Within GGA-PBEsol, the (11-20) surface of Sc4CdPb (P-6m2) (5.0 Å film) is found to have a surface energy of 1.14 J/m2.
Within GGA-PBEsol, a (11-20) slab of Al2GaInP4 (P3m1) (film thickness 5.9 Å) is found to have a surface energy of 0.81 J/m2.